Calculated properties

Task: estimate the ωB97X-D3(BJ) result for gaseous SiF3OCH2CH3.
Answer: dipole moment 2.76 D

Task: estimate the scalar-relativistic r²SCAN result for an isolated neutral Os–Ir atom pair (positive sign corresponds to δ+ on Ir, lowest electronic state obtained).
Answer: net electric dipole at a pair distance of 0.45 Å -0.50 D, net electric dipole at a pair distance of 0.5 Å -0.49 D, net electric dipole at a pair distance of 0.6 Å -0.96 D, net electric dipole at a pair distance of 0.7 Å 0.16 D, net electric dipole at a pair distance of 0.8 Å -1.17 D and net electric dipole at a pair distance of 0.9 Å -0.82 D

Task: estimate the rev-vdW-DF2 result for gaseous In2(C12H26N2O2)2(Me)2 (C12H26N2O2 has SMILES CN(C)CCN(CC(C)(C)[O-])CC(C)(C)[O-]) (from the crystal with space group P21/c, 2 formula units per primitive cell, hypothetical packing copied from the Al analogue).
Answer: dipole moment 0.77 D, mean r(In–O) 2.152 angstrom, mean r(In–C) 2.166 angstrom and mean r(In–N) 2.503 angstrom

Task: estimate the ωB97X-D3(BJ) result for gaseous Pt(CH3N(CH3)NH)F5.
Answer: dipole moment 16.56 D

Task: estimate the ωB97X-D3(BJ) result for gaseous GeCl3NHN(CH3)2.
Answer: dipole moment 3.42 D

Q: What does rev-vdW-DF2 give for gaseous Co(C15H23Si2)2 (C15H23Si2 has SMILES C[Si](C)(C)c1cc([Si](C)(C)C)[c-]2ccccc12) (of the crystal in space group P21/c, Z = 4 (primitive cell))?
A: The dipole moment is 1.06 D and the mean r(Co–C) is 2.118 angstrom.

Q: What does ωB97X-D3(BJ) give for gaseous MoH(CH3O)Br4?
A: The dipole moment is 3.75 D.

Task: estimate the ωB97X-D3(BJ) result for gaseous Ru(SiH3)2(cod)(CO)2 (cod: 1,5-cyclooctadiene).
Answer: dipole moment 5.45 D

Q: What does ωB97X-D3(BJ) give for gaseous Rh(CH2CHCH2)2(CH3S)?
A: The dipole moment is 3.94 D.

Task: estimate the ωB97X-D3(BJ) result for gaseous WO(CH3O)3F.
Answer: dipole moment 2.22 D

Task: estimate the rev-vdW-DF2 result for gaseous Nd(C2H12B2N)3(thf) (C2H12B2N has SMILES [BH3-][N+]([BH3-])(C)C) (from the crystal with space group Pca21, 8 formula units per primitive cell, an ordered model of a disordered crystal).
Answer: dipole moment 4.37 D, mean r(Nd–O) 2.541 angstrom and mean r(Nd–B) 2.860 angstrom

Q: What does ωB97X-D3(BJ) give for gaseous W(HCOO)(OH)Cl4?
A: The dipole moment is 3.33 D.

Q: What does ωB97M-V without VV10//ωB97X-D3(BJ) give for gaseous CoCl2(thf) (name: dichloro(tetrahydrofuran)cobalt)?
A: The dipole moment is 6.87 D.

Task: estimate the ωB97X-D3(BJ) result for gaseous Ni(tmeda)ClF (tmeda: tetramethylethylenediamine).
Answer: dipole moment 7.24 D

Task: estimate the ωB97M-V without VV10//ωB97X-D3(BJ) result for gaseous AsH2(hmds) (name: (bis(trimethylsilyl)amino)arsine).
Answer: dipole moment 0.23 D

Q: What does ωB97X-D3(BJ) give for gaseous PtH(SiHCl2)(CH3)2(CO)?
A: The dipole moment is 1.84 D.